First-principles data

Calculations on GaSb3SeTe5 (space group Pm) with r²SCAN+rVV10 yield an enthalpy of formation of -0.2 eV/atom.